Calculated properties

the gas-phase silylation Sc(acac)3 + SiH4 → Sc(SiH3)(acac)2 + Hacac (Hacac: acetylacetone (enol), acac: acetylacetonate) was studied in ωB97X-D3(BJ), where its activation entropy at 298 K and 1 bar (from separated reactants, singlet path) equals -156.7 J/(mol K) and its zero-point contribution to the activation enthalpy (from separated reactants, singlet path) equals 7.6 kJ/mol.

Within r²SCAN, an O atom (bonded to 2 Ga and 1 Zn; 4.00 Å from the defect) at interstitial H (charge -1; as H on metal; nearest metals Ga at 1.5 Å, Zn at 2.1 Å, Ga at 2.7 Å, Zn at 2.9 Å and Ga at 3.1 Å) in amorphous gallium zinc oxide with an atomic Ga:Zn ratio of 1:1 (remark: not checked against measurements; a learned potential made the glass; usually not the lowest form at this charge; includes a lasting rearrangement of the glass; without the cell's charged background, about 0.2 eV higher per unit of positive charge; with the core hole its sign may differ) is found to have an initial-state O 1s binding-energy shift (relative to its element's mean in the defect-free film) of 0.41 eV and an initial-state O 1s binding-energy shift (relative to the same atom without the defect) of -0.03 eV.

Within RPBE//r²SCAN+rVV10, the etch reaction AgCl(s) + CH3OH(g) → Ag(OCH3)(g) + HCl(g) of bulk AgCl [Fm-3m] (remark: only r2SCAN+rVV10 has a lab check's verdict) is found to have an overall reaction energy per atom removed of 2.47 eV.

Rh-substituted IrSi(011) (Si-terminated, one Si → Rh, site depth 2.7 Å) (axes b < a < c) was studied in r²SCAN+rVV10 on rescaled rev-vdW-DF2 geometries (remark: the same calculation in rev-vdW-DF2 missed its lab check on pure metals; a whole plane shifted sideways, so it may depend on the slab's size; reference state: a whole plane shifted sideways, so it may depend on the slab's size), where its segregation energy (from the like site 4.5 Å deep, negative if this site is favored) equals 0.35 eV.

The reaction NH3(g) + CH3* → NH2* + CH4(g) (exchange with a surface group; the molecule's H atom bonds to the surface group's C atom, and the rest of the molecule stays on the surface) at a surface Ga atom on otherwise adsorbate-free In0.25Ga0.75N(10-10) surface (a neighbouring N bears H, 1.39 nm² cell) was studied in rev-vdW-DF2//r²SCAN+rVV10 (remark: not checked against measurements; one random arrangement of the alloy), where its adsorption energy before reaction (negative if bound) equals -1.43 eV, its reaction energy (from the separated reactants to the separated products) equals -0.37 eV, its reaction energy (from the separated reactants to the adsorbed products, before desorption) equals -0.55 eV and its desorption energy of the gaseous product equals 0.18 eV.

C diffusion along the coincidence interface of Ru(0001) with Si-terminated 3C-SiC(111) (matched at 4:3 surface cells, rotated by 30°, SiC strained by 1.4% and 1.4%) was studied in GGA-PBEsol (remark: the same calculation in r2SCAN missed its lab check; an idealized interface), where its segregation energy from its most stable site in bulk Ru (negative if bound) equals -0.61 eV.

Within PBEsol (partly with r²SCAN force constants) + T-matrix, substitutional Na (NaGe) in diamond-cubic germanium [Fd-3m] (charge -3, Na relaxed off the site, like an interstitial beside a vacancy) (remark: not checked against measurements; from a small supercell, whose images affect the defect strongly; the host's gap nearly or wholly closes in this functional; rough, as an atom is too loosely held to be harmonic; sensitive to a small gap between the defect's levels) is found to have a lowest resonant phonon-scattering frequency (sharp or broad, from the scattering phase shifts) of 1.4 THz.

Within PBE0-D3(BJ)//ωB97X-D3(BJ), the bimolecular oxidative-addition reaction between RhH(CO)3(g) and Cl2(g) producing RhHCl2(CO)3(g) (remark: the same calculation in ωB97M-V missed its lab check on transition metals' reaction enthalpies; the path may end in a higher isomer of the product) is found to have a reaction enthalpy at 298 K of -198.4 kJ/mol.

Within r²SCAN with semicore states, an In atom (bonded to 6 O at 2.07 to 2.64 Å) in amorphous In-Ga-Zn-O (In:Ga:Zn = 5:1:3) (defect-free, quenched sample 6) (remark: such values missed their lab check, which had only other elements; a learned potential made the glass) is found to have a quadrupole coupling C_Q of ¹¹⁵In of 256 MHz.

Within HSE06-D3(BJ)//r²SCAN+rVV10, the reaction O-H* + Ta(NtBu)(NEt2)3 → O-Ta(NtBu)(NEt2)2* + HNEt2 (first ligand exchange) on OH-terminated α-Al2O3(0001) with a bridging-OH coverage of 15.3 per nm² (1.37 nm² cell) (remark: r2SCAN+rVV10 missed its lab check on barriers) is found to have an activation barrier (largest rise from a minimum to a saddle) of 1.08 eV, a transition-state energy (relative to the separated reactants) of -0.36 eV and a reverse barrier (from an intermediate) of 0.23 eV.

Within binary-encounter-Bethe (BEB) theory on G0W0 levels//ωB97X-D3(BJ), gaseous Hf(NMe2)(OH) (name: (dimethylamido)(hydroxo)hafnium) (remark: not checked against measurements) is found to have a total electron-impact ionization cross section at 8 eV of 1.02 Å², a total electron-impact ionization cross section at 10 eV of 2.25 Å², a total electron-impact ionization cross section at 12 eV of 3.40 Å², a total electron-impact ionization cross section at 15 eV of 5.35 Å², a total electron-impact ionization cross section at 20 eV of 8.72 Å² and a total electron-impact ionization cross section at 30 eV of 13.1 Å².

Rh(100) + 10.5 F/nm² (adsorbed on the bare surface) (1.15 nm² cell) was studied in rev-vdW-DF2//r²SCAN+rVV10 (remark: r2SCAN+rVV10 missed its lab check on level shifts), where its work function equals 7.18 eV and its change in work function from the unmodified surface equals 1.80 eV.

An ordered monolayer of the thiol C11H22S (R-SH → RS* + ½ H2, R = undec-10-enyl) on bare Ir(111) (5.24 molecules per nm², 1 per cell) was studied in r²SCAN+rVV10 on rev-vdW-DF2 geometries (remark: this kind of calculation missed its lab check; such changes were mostly too negative), where its change in work function on coating equals -1.89 eV.

CH3C(O)CHC(CH2)O loss from adsorbed Ru(CH3C(O)CHC(CH2)O)(acac)2 to give Ru(acac)2* + CH3C(O)CHC(CH2)O* on Ru(10-11) (acac: acetylacetonate) was studied in rev-vdW-DF2 (remark: this method missed its lab check; close to its periodic image, so may depend on the cell's size), where its activation barrier from the adsorbed reactant equals 1.10 eV.

A H–vacancy defect pair (H_i–V_Zn) in zinc-blende ZnTe (charge -1, C3v symmetry, local vibrational mode: the 2nd highest of 2, a bend or wag of H across its bond to Te, 2-fold degenerate) was studied in r²SCAN, where its harmonic wavenumber equals 386 cm-1, its harmonic wavenumber (64-site cell, one k-point) equals 403 cm-1 and its harmonic wavenumber (D in place of the defect's H) equals 280 cm-1.

A Zn–Na defect pair (ZnCu–NaCu) in cuprite copper(I) oxide (in its lowest form at each charge) was studied in r²SCAN (remark: not checked against measurements), where its relaxation volume (charge -1, Fermi level at the valence band top) equals 2.9 Å³, its relaxation volume (charge -1, Fermi level at the conduction band bottom) equals 0.0 Å³, its slope of the formation energy with tensile biaxial strain in the (001) plane (charge -1, Fermi level at the valence band top, minimum over orientations) equals -11 meV/%, its slope of the formation energy with tensile biaxial strain in the (001) plane (charge -1, Fermi level at the valence band top, maximum over orientations) equals -2 meV/%, its slope of the formation energy with tensile strain under uniaxial stress along [110] (charge -1, Fermi level at the valence band top, minimum over orientations) equals -10 meV/% and its slope of the formation energy with tensile strain under uniaxial stress along [110] (charge -1, Fermi level at the valence band top, maximum over orientations) equals 5 meV/%.